1. wurtzite GaP: MACE-MPA-0 (machine-learned potential) transverse elastic wave velocity in the polycrystal 3.252 km/s, θD from elastic constants 391.0 K; vs experiment: GaP (F-43m): transverse speed of sound = 3.75 km/s; GaP (cubic, F-43m): Debye temperature = 445 K (300 K)